{"compound": "Ra₂CaWO₆", "space_group": "#225", "system": "(110) slab, thickness t = 9.0 Å", "method": "DFT-PBEsol", "remark": "doubtful: the cell isn't fully relaxed", "theoretical band gap [eV]": 2.42}
{"compound": "LiAuH₂", "space_group": "#166", "system": "(11-20) slab, thickness t = 7.8 Å", "method": "HSE12", "theoretical band gap [eV]": 2.09}
{"compound": "Mg2Zn4SeS4Te", "space_group": "Cm", "method": "hybrid DFT (HSE06)", "theoretical band gap [eV]": 2.15}
{"compound": "CaPdCd", "space_group": "#62", "system": "(010) slab, thickness t = 8.6 Å", "method": "hybrid DFT (HSE06)", "theoretical band gap [eV]": 0.00}
{"compound": "Sc₄Ir₂Si", "system": "(0001)-oriented slab, ca. 15 Å thick, in the ordered crystal's own setting, outermost Sc sites occupied by Hf", "method": "hybrid DFT (HSE06)", "theoretical band gap [eV]": 0.00}
{"compound": "NbMo₄SSe₉", "space_group": "#8", "system": "isolated sheet, 2L", "method": "HSE12s", "theoretical band gap [eV]": 0.00}
{"compound": "RaAs₂O₆", "space_group": "#162", "method": "HISS", "theoretical band gap [eV]": 6.16}
{"compound": "Cr₂AsPS₈", "space_group": "#8", "method": "PBEsol+DMFT", "theoretical band gap [eV]": 1.33}
{"compound": "Al3Ga5As7Sb", "space_group": "Pm", "method": "M06-SX", "theoretical band gap [eV]": 1.24}
{"compound": "RhCo₂", "space_group": "#129", "system": "(100) slab, thickness t = 5.2 Å", "method": "PBEsol+DMFT", "theoretical band gap [eV]": 0.00}
{"compound": "HfSeTe", "space_group": "#8", "system": "isolated sheet, 2L", "method": "r2SCAN+D3(BJ)", "remark": "doubtful: the gap is so narrow that the bands may be crossed or inverted", "theoretical band gap [eV]": 0.07}
{"compound": "MgYCuP₂", "space_group": "#156", "method": "DFT-PBEsol", "theoretical band gap [eV]": 0.15}